[DFT (r2SCAN)] BaIrAs2 [Cmcm], (001) surface, 11.3 Å film: calculated band gap Eg = 0.0 eV
[optB88-vdW] ZnO [Pbca], (100) surface, 8.2 Å film: calculated band gap Eg = 1.5 eV; vs measured: bulk ZnO (wurtzite, P63mc): band gap = 3.4 eV (300 K)
[DFT (PBEsol)] Ge1 La1 Ru2 Si1 [I4mm]: calculated band gap Eg = 0.0 eV
[GW (G0W0@r²SCAN)] Hf2S3Se [Pm], sheet, 3 layers: calculated band gap Eg = 2.0 eV
[WC] Al1 Ga1 In1 N3 [Cc]: calculated band gap Eg = 1.3 eV
[hybrid DFT (HSE06)] C2 Co1 Nb1 [P4/mmm]: calculated band gap Eg = 0.0 eV
[hybrid DFT (HSE06)] (101)-oriented Ag1 Au1 In4 surface [P4/mmm], 11.3 Å thick layer: calculated band gap Eg = 0.0 eV
[hybrid DFT (HSE06)] Ti2NbCN2 [I4mm], (100) surface, 6.1 Å film: calculated band gap Eg = 0.0 eV
[hybrid DFT (HSE06)] Ge1 Ni9 Pb2 [P3̄m1]: calculated band gap Eg = 0.0 eV
[DFT (r2SCAN)] (112̄0)-oriented C2 In1 Nb4 Ni1 surface [P6̄m2], 7.8 Å thick layer: calculated band gap Eg = 0.0 eV
[DFT (PBEsol)] (101̄1)-oriented Cu3 Ir2 surface [R3̄m], 4.6 Å thick layer: calculated band gap Eg = 0.0 eV
[sX-LDA] K5 Pd4 Rb3 S4 Se4 [P1]: calculated band gap Eg = 1.5 eV
[HISS] LaLuAl2O6 [P4/mmm]: calculated band gap Eg = 5.5 eV
[hybrid DFT (HSE06)] IrRh2NiAl4 [R-3m]: calculated band gap Eg = 0.0 eV
[DFT (PBEsol)] La5Ta2O12 [C2/m]: calculated band gap Eg = 0.0 eV
[hybrid DFT (HSE06)] Ge3 Pd4 Sn1 Sr2 [P4̄m2]: calculated band gap Eg = 0.0 eV